We ran r²SCAN+rVV10//rev-vdW-DF2 on the reaction Ir(C2H4)2(Cp)* + O* → Ir(cyclo[CCHCHCHCH])(C2H4)2* + OH* on Ir(111) precovered with 7.4 O per nm² (periodic surface cell of 1.61 square nanometres) (remark: the same calculation in rev-vdW-DF2 missed its lab check on clean surfaces' barriers; the clean surface was searched harder than the layer; the clean surface's cell may differ in width) and found that its ΔEa,app (covered − clean), with gas-phase reference states is 0.55 eV.
We ran optB88-vdW//rev-vdW-DF2 on the reaction HCOOH* → HCOO* + H* on Ru(0001) precovered with 1.3 chd per nm² (1.59 nm² cell, chd: 1,3-cyclohexadiene) (remark: the same calculation in rev-vdW-DF2 missed its lab check on clean surfaces' barriers; the search may have missed a lower arrangement of the layer; the clean surface's cell may differ in width) and found that its ΔEa,app (covered − clean), with gas-phase reference states is -0.11 eV.
When the reaction MoCp2Cl2* → MoCpCl2* + (Cp)* on Mo(110) precovered with 9.1 NH per nm² (1.75 nm² cell) is calculated with optB88-vdW//rev-vdW-DF2 (remark: the same calculation in rev-vdW-DF2 missed its lab check on clean surfaces' barriers; the layer has a lower arrangement that the search missed; the layer rearranges into a higher form than its reference, and a lower one may exist; the clean surface's value is doubtful; the clean surface was searched harder than the layer; only an estimate, as no saddle converged; it binds differently on the clean surface), the ΔEa,app (covered − clean), with gas-phase reference states is 2.25 eV.
We ran r²SCAN+rVV10//rev-vdW-DF2 on the reaction SiI* + H* → HI* + Si* on Si-terminated TaSi2(10-12) precovered with 7.9 Si per nm² (periodic surface cell of 1.53 square nanometres) (remark: the same calculation in rev-vdW-DF2 missed its lab check on clean surfaces' barriers; the clean surface's value is doubtful) and found that its ΔEa,app (covered − clean), with gas-phase reference states is -0.13 eV.